Simulation summary

DFT (r2SCAN) gives the (010) face of Na3Sr2TaO6 (Fddd) a surface energy of 0.62 J m-2.

DFT (r2SCAN) predicts that the (105) face of Mn5GaB2 (I4/mcm) has a surface energy of 1.93 J m-2.

DFT (r2SCAN) gives the (1-31) face of PdHf15O32 (P1) (remark: may be polar) a surface energy of 1.46 J m-2.

DFT (r2SCAN) predicts that the (001) surface of ZrSn2 (Fddd) has a surface energy of 0.69 J m-2.

DFT (r2SCAN) gives the (112) surface of Ba2MgO3 (Immm) a surface energy of 0.42 J m-2.

DFT (r2SCAN) predicts that the (10-10) surface of Ca27PdC27Se8 (P-6m2) (remark: may be polar) has a surface energy of 0.88 J m-2.

r2SCAN+rVV10 gives the (0001) face of MgCoSc2SbI4 (P3m1) (no spin) a surface energy of 0.11 J m-2.

r2SCAN+rVV10 gives the (331) face of LiIrIn2 (Fm-3m) a surface energy of 1.20 J m-2.

DFT (r2SCAN) gives the (121) face of Pt4Cu (I4/m) a surface energy of 1.67 J m-2.

DFT (r2SCAN) predicts that the (151) face of ZrPt5Al (Cmmm) has a surface energy of 1.87 J m-2.

DFT (r2SCAN) gives the (001) face of Pr3Cu4Sn4 (Immm) a surface energy of 1.20 J m-2.

r2SCAN+rVV10 predicts that the (01-1) surface of Li3AgZn2In2Al2S10 (P1) (remark: may be polar) has a surface energy of 0.73 J m-2.